First-principles data

Crystal  Symmetry  System  Method  Result
BaNbO3  Cmcm, no. 63  (010)-oriented surface  r2SCAN+rVV10  surface energy per unit area 0.65 J/m²
LiPtIn2  Fm-3m, no. 225  -  r2SCAN+rVV10  total magnetic moment per atom 0.00 μB per atom
Fe3Co4Ni16B6  F-43m  -  r²SCAN  computed electronic band gap 0.00 eV
TiW2O6  P21/c, no. 14  without spin polarization  r²SCAN  volume 10.8 Å^3/atom
YAu4  I4/m, no. 87  (110)-oriented surface  r²SCAN  vacuum work function 4.82 eV
Mg5RhPd5Pb  P4/mmm, no. 123  (001)-oriented surface  r²SCAN  Ead (intact H2S, r2SCAN) -0.17 eV
Sr6Bi3O  Cmc21, no. 36  -  r2SCAN+rVV10  shear elastic modulus 11 GPa; elastic modulus (E) 29 GPa
NaSr2Si2PN6  P21/c, no. 14  -  r²SCAN  volume 13.3 Å^3/atom